DFT results

According to PBE0-D3(BJ)//ωB97X-D3(BJ), dissociative electron attachment to gas-phase SO$_2$Cl$_2$ yielding Cl⁻ and SO$_2$Cl (remark: not checked against measurements) has a thermochemical threshold energy at 0 K of -0.97 eV.
According to CCSD(T)//ωB97X-D3(BJ), the gas-phase dissociative ionization e⁻ + SiCpF2 → SiCpF + F⁺ + 2 e⁻ (remark: not checked against measurements) has a thermochemical threshold energy at 0 K of 21.70 eV.
According to B2GP-PLYP-D3(BJ)//ωB97X-D3(BJ), ion-pair production in the gas phase (e + NbF$_5$(C$_2$H$_4$) → NbF$_4$(C$_2$H$_4$)⁺ + F⁻ + e) (remark: not checked against measurements) has a thermochemical threshold energy at 0 K of 9.45 eV.
According to B2GP-PLYP-D3(BJ)//ωB97X-D3(BJ), the gas-phase dissociative electron attachment e⁻ + ZrS2 → ZrS⁻ + S (remark: not checked against measurements; spin-contaminated) has a thermochemical threshold energy at 0 K of 3.88 eV.